CoInTeO5 in P-1 / r2SCAN+U+rVV10 / volume 12.1 Å³/atom
CaFeNbO<sub>6</sub>Sr in C2/c, (20-1) face / r²SCAN / surface energy 1.30 J/m2
PdC in Cmcm / r2SCAN+rVV10 / net magnetic moment 0.00 μB/atom
Ge3Te2Se in P-3m1 / G0W0@HSE06 with spin-orbit coupling / inversion energy by G0W0 (negative if inverted) 0.28 eV / margin of the class by G0W0 0.28 eV / lasting inversion energy by G0W0 0.28 eV
MnO<sub>4</sub>Ta in I4<sub>1</sub>md / r2SCAN+U / bulk modulus 196 GPa
CuO<sub>3</sub>W in Cmmm / r²SCAN / net magnetic moment 0.00 μB/atom
Ni<sub>2</sub>O<sub>6</sub>RuSn in R3 / r2SCAN+U+rVV10 / largest atomic moment 1.66 μB / lead of parallel spins over the best other order -81 meV per magnetic atom
GeO<sub>6</sub>Sr<sub>2</sub>Tc in Fm-3m / r²SCAN / volume 11.8 Å³/atom
Ga<sub>2</sub>MnRh in P4/mmm / r²SCAN / bulk modulus 123 GPa
BO<sub>5</sub>ScSi in P2<sub>1</sub>/c / r²SCAN / net magnetic moment 0.00 μB/atom
Cr3O5 in C2/c / r2SCANh / volume 9.7 Å³/atom
selenium dioxide in Cmce / r2SCAN+rVV10 / net magnetic moment 0.00 μB/atom
Na3Os5Pb2 in P-3m1 / r²SCAN / volume 21.8 Å³/atom
LaSiSr<sub>2</sub> in P2<sub>1</sub>/c / r²SCAN / largest atomic moment 0.10 μB / magnetisation 0.00 T / size of the spin polarisation at Fermi level 0.00 %
Bi<sub>3</sub>CuSn<sub>2</sub> in Imm2 / r2SCAN+rVV10 / formation energy 0.17 eV/atom
IrN<sub>2</sub>O<sub>7</sub> in P1 / r2SCAN+rVV10 / formation energy -0.41 eV/atom
Co<sub>2</sub>Ru<sub>6</sub>V<sub>3</sub>Zn in P-3m1 / r²SCAN / density 9.94 g/cm³ / energy above competing phases 82 meV/atom / cohesive energy 5.40 eV/atom / states at Fermi level 0.69 per eV per atom
CaCu<sub>3</sub>MnO<sub>12</sub>Tc<sub>3</sub> in R-3 / r2SCAN+U+rVV10 / net magnetic moment 0.15 μB/atom
S<sub>6</sub>TaV in P-1 / r²SCAN / calculated least direct gap 0.26 eV / calculated band gap with spin-orbit coupling 0.21 eV
CaFeO<sub>4</sub>Y in P4/nmm / r2SCAN+U / bulk modulus 151 GPa
BMo<sub>3</sub> in Cmcm, (130) face / r²SCAN / surface energy 2.99 J/m2
CrNbO<sub>5</sub> in P2<sub>1</sub>/c / r2SCAN+U+rVV10 / formation energy -2.30 eV/atom
MnNa<sub>4</sub>O<sub>4</sub> in P-1, double counting: following, bands: pbesol, kelvin: 600 / PBEsol+DMFT at 600 K / magnetic ions' share of the states at the poorer edge of the gap by DMFT, taken as 0 if there is no gap or a wide band sets it 58 %
Li<sub>3</sub>Ni<sub>2</sub>O<sub>6</sub>Ru in Fddd, (001) face / r2SCAN+U / surface energy 1.36 J/m2
Ni<sub>13</sub>Pt<sub>2</sub> in P-1, (103) face / r²SCAN / surface energy 1.93 J/m2
Sr3Al5P in P21/m / r²SCAN / density 3.09 g/cm³ / energy above competing phases 34 meV/atom / cohesive energy 3.48 eV/atom / states at Fermi level 0.23 per eV per atom
Ge<sub>2</sub>O<sub>6</sub>Pb in P2<sub>1</sub>2<sub>1</sub>2, (111) face / r²SCAN (remark: may be polar) / surface energy 1.18 J/m2
SrF2 in Amm2, (010) surface / r²SCAN / surface energy 0.70 J/m2; vs observed: SrF2 (fluorite, Fm-3m): surface energy = 0.356 J/m² (controlled cleavage)
dicobalt nitride in Cmmm, double counting: fixed, bands: pbesol, kelvin: 600 / PBEsol+DMFT at 600 K with a fixed double counting, paramagnetic / paramagnet's gap by DMFT 0.0 eV / mass enhancement by DMFT 2.18 / electronic heat capacity coefficient γ by DMFT, per formula unit 27.4 mJ/(mol K²) / paramagnet's largest lasting local moment along one axis by DMFT 0.65 μB / largest instantaneous local moment along one axis by DMFT 1.57 μB
Cs<sub>3</sub>FFeI<sub>4</sub> in Cm / r2SCAN+U (remark: the magnetic order is undecided) / net magnetic moment 0.44 μB/atom
magnesium dimolybdate in C2 / HSE / calculated least direct gap 5.22 eV
hexagonal monocalcium aluminate / diffusion Monte Carlo on cohesion (with LDA's fixed nodes, against r2SCAN) / correction by diffusion Monte Carlo to the cohesive energy -0.04 eV per atom